compound	symmetry	method	result
C24H22O12P4Rb2	P-1, triclinic	HSE	calculated minimum direct band gap 3.90 eV; calculated Eg^SOC 3.89 eV
SrCaGaSi	Amm2, orthorhombic	r²SCAN	elastic stiffness constant C44 28.1 GPa; elastic stiffness constant C55 32.9 GPa; elastic stiffness constant C66 44.2 GPa
Ba2MgGa2As4	C2/m	r2SCAN+rVV10	valence-band separation Ev1 − Ev2 0.97 eV
Ca3MnBr8	R-3m	HSE	calculated minimum direct band gap 4.76 eV